IrPt$_{2}$AgO$_{6}$ (R3)
functional: PBEsol
K$_{0}$: 170 GPa

BaAl2Ti2O8 (P-3)
functional: rigid-ion Morse (force field)
K$_{0}$: 66 GPa

Zr$_{2}$PtNi (Pmn2$_{1}$)
functional: r²SCAN
K$_{0}$: 161 GPa

BaMnWO$_{6}$ (P312)
functional: SevenNet-l3i5 (machine-learned potential)
K$_{0}$: 86 GPa

ZrNbPd$_{12}$Sb$_{2}$ (I4/mmm)
functional: PBEsol
K$_{0}$: 189 GPa

Pd2Cu4Ag (Cm)
functional: EAM (force field)
K$_{0}$: 136 GPa

monoclinic AlInGa6Te6S2 (Cm)
functional: PET-OMat-S+D3(BJ) (machine-learned potential)
K$_{0}$: 28 GPa

Te$_{2}$As$_{2}$S (P$\bar{1}$)
functional: rVV10
K$_{0}$: 22 GPa

Ca2Mg6Y (P6/mmm)
functional: PBEsol
K$_{0}$: 31 GPa

MgCr$_{5}$Te$_{3}$Se$_{5}$ (Cm)
functional: SevenNet-0 (machine-learned potential)
K$_{0}$: 59 GPa

RuNiCu (Imm2)
functional: MACE-MPA-0 (machine-learned potential)
K$_{0}$: 205 GPa

Nb$_{5}$Mo (Cmmm)
functional: PET-OMAD-S (machine-learned potential)
K$_{0}$: 162 GPa

InAl$_{2}$GaP$_{3}$Sb (Pm)
functional: MACE-MPA-0+D3(BJ) (machine-learned potential)
K$_{0}$: 77 GPa

Ce$_{2}$CoIr$_{3}$B$_{4}$C$_{2}$ (C222)
functional: MACE-MPA-0 (machine-learned potential)
K$_{0}$: 198 GPa

Hg$_{3}$SSe$_{2}$ (Cmc2$_{1}$)
functional: r²SCAN
K$_{0}$: 52 GPa

Rb3HCl2 (P-3m1)
functional: PBEsol
K$_{0}$: 14 GPa

VTlF2 (R-3m)
functional: CHGNet 0.3.0 (machine-learned potential)
K$_{0}$: 23 GPa

Ba$_{3}$SrSe$_{3}$Te (Immm)
functional: HSE06
K$_{0}$: 37 GPa

Au$_{3}$SnBiSb (Cmcm)
functional: r²SCAN
K$_{0}$: 80 GPa

YGa$_{4}$ (Imma)
functional: PET-OMat-S (machine-learned potential)
K$_{0}$: 66 GPa

NbWAl6 (C2/m)
functional: PET-OMat-S (machine-learned potential)
K$_{0}$: 133 GPa

FrScSe$_{2}$ (P6$_{3}$/mmc)
functional: PET-MAD-S 1.6 (machine-learned potential)
K$_{0}$: 40 GPa

Zr$_{4}$Rh$_{4}$SbAs$_{3}$ (P$\bar{4}$3m)
functional: r²SCAN
K$_{0}$: 156 GPa

Fe4Pt2Pd2Ni (C2/m)
functional: PBEsol
K$_{0}$: 210 GPa